Computed values

| Compound | Symmetry | Case | Theory | Remark | Result |
|---|---|---|---|---|---|
| Ti(C2H5)Cl3* → Ti(C2H4)Cl3* + H* on the Al-terminated Al3Ti(110) surface | - | - | harmonic transition-state theory on rev-vdW-DF2 | this method missed its lab check on barriers; the program warned about an electronic state; further bonds break past the saddle | log10 of the forward rate constant in s⁻¹ (200 °C) 4.5; log10 of the forward rate constant in s⁻¹ (300 °C) 6.0; log10 of the forward rate constant in s⁻¹ (400 °C) 7.1; log10 of the backward rate constant in s⁻¹ (300 °C, per site at unit coverages) 8.6 |
| amorphous InGaZnO4 | - | In atom (with a share of the trapped electrons; neighbours O at 2.14, 2.18, 2.30 and 2.32 Å; nearest metal Ga at 2.61 Å; 1.52 Å from the defect) at an O vacancy holding one H (charge -1; as H on metal; the missing O was bonded to 1 In, 1 Ga and 1 Zn; nearest metals In at 1.5 Å, Ga at 1.6 Å, Ga at 2.6 Å, Ga at 3.5 Å and Ga at 3.6 Å) | r²SCAN | such values missed their lab check, which had only other elements; a learned potential made the glass; the structure isn't a minimum in HSE06; metals trap two of the electrons, and in HSE06 such forms are almost never as stable as charge +1 | quadrupole coupling C_Q of ¹¹⁵In -272 MHz; field-gradient asymmetry η 0.55 |
| anatase TiO2 | - | (112) film at +3% biaxial strain, space group C2/c, the ideal anatase cell's axes a ≤ b | PBEsol on r2SCAN+rVV10 geometries | this method missed its lab check | optical permittivity along a 6.89; optical permittivity along b 6.89; optical permittivity along c 6.40 |
| loss of one H atom from adsorbed SiHF2 to the Co/Si-terminated CoSi2(110) surface, leaving SiF2* and H* | - | - | rev-vdW-DF2 | - | Si-H distance in the transition state (breaking bond) 2.25 Å; magnitude of the transition state's imaginary frequency (rigid slab) 417 cm-1; net Bader charge on the adsorbate in the transition state -0.05 e; zero-point correction to the forward barrier -0.06 eV |
| wurtzite GaN | P63mc, No. 186 | arsenic incorporated on the nitrogen sublattice complexed with a vacancy on the nitrogen sublattice (AsN–VN), charge 0, spin 1/2, about Cs symmetry, nucleus: Ga with 3 N at 1.94 to 1.99 Å, with the most spin, mean of 2 alike | HSE | the isotropic part lacks core polarization | principal ⁶⁹Ga hyperfine value (smallest in size) 712 MHz; principal ⁶⁹Ga hyperfine value (middle in size) 715 MHz; principal ⁶⁹Ga hyperfine value (largest in size) 825 MHz |
| cleavage of hydrogen from surface-bound CH3CH, with CH3C and H both staying adsorbed, on tetragonal WSi2(112) terminated by silicon | - | - | r2SCAN+rVV10//rev-vdW-DF2 | the same calculation in rev-vdW-DF2 missed its lab check; the surface itself rearranges | activation barrier from the adsorbed reactant 0.86 eV |
| gas-phase ion-pair formation e⁻ + ZnMe(nPr) → Zn(nPr)⁺ + CH3⁻ + e⁻ | - | - | r2SCAN-D4//ωB97X-D3(BJ) | not checked against measurements | thermochemical threshold energy at 0 K 9.93 eV |
| the gas-phase dissociative electron attachment e⁻ + Ni(CO)2(PF3) → Ni(CO)(PF3)⁻ + CO | - | - | r2SCAN-D4//ωB97X-D3(BJ) | not checked against measurements; the double hybrid and the other functionals disagree | thermochemical threshold energy at 0 K 0.93 eV |
| GaP | P63mc, No. 186 | I3 stacking fault, also called T2, on the (0001) plane, image separation of 51 Å | HSE06 on r2SCAN geometries | a shift away from the gap comes only from the repetition | computed band gap narrowing 0.005 eV; valence band edge relative to the perfect crystal's -0.009 eV; conduction band edge relative to the perfect crystal's -0.014 eV |
| RuCp2 adsorbed on bare θ-TaN(0001), ending in Ta | - | molecularly adsorbed at 1.12 per nm² | rev-vdW-DF2 | the same calculation in r2SCAN+rVV10 missed its lab check; partly dissociated, with a bond stretched by over 18%; the surface is metastable, as it has a lower form | adsorption energy (negative if bound) -4.06 eV |
| the reaction Mo(OH)* + H* → Mo* + H2O* on Mo/N-terminated β-Mo2N(001) | - | - | r2SCAN+rVV10//rev-vdW-DF2 | this method puts whole depositions too far uphill | reaction energy (each species adsorbed separately) 1.49 eV |
| CH3-terminated amorphous SiO2 (4.1 Si-CH3 nm⁻²) | - | C atom (in a molecule with no bond to the surface; bonded to N and 2 C; C-N 1.38 Å, C-C 1.40 to 1.41 Å) of intact adsorbed benzotriazole, coverage = 0.69/nm2 | PBEsol ΔSCF on r2SCAN+rVV10 geometries | its lab check passed, but had no case like this; one small patch, and a learned potential made the glass | core-level C 1s binding energy (from the vacuum level of the adsorbate-free surface, calibrated to one measured line) 290.03 eV |
| Ru2Al3 | I4/mmm, No. 139 | random vacancies on the Al sublattice, 3.0 defects per 100 lattice sites, i.e. 5% of the Al sublattice | r2SCAN on PBEsol geometries | - | rough share of the projected density of states at the Fermi level (on Al) 5 %; rough share of the projected density of states at the Fermi level (on Ru) 95 % |
| clean Mo(110) surface | - | reaction MoO2Cl2 → MoO2Cl2* (between the inhibitors) at a full inhibitor layer of butylamine (bound by BuNH2 → C4H10N* + ½ H2; 5.9 per nm²), 1.54 nm² surface unit cell | optB88-vdW//r2SCAN+rVV10 | not checked against measurements; the inhibitors move aside, over an unknown barrier; the top may be a constrained point on the way into the layer | transition-state energy (relative to the separated reactants) 1.48 eV |
| gas-phase dissociation VO(OMe) → V(OMe) + O | - | - | B2GP-PLYP-D3(BJ)//ωB97X-D3(BJ) | not checked against measurements | bond dissociation energy at 0 K 6.70 eV |
| N–Pd pair (neutral atoms, isolated) | - | lowest-energy spin-unrestricted solution found | scalar-relativistic Hartree-Fock | unlike r2SCAN's | net number of unpaired spins (0.6 Å apart) 3; net number of unpaired spins (0.7 Å apart) 3; net number of unpaired spins (0.8 Å apart) 3; net number of unpaired spins (0.9 Å apart) 3; net number of unpaired spins (1 Å apart) 3 |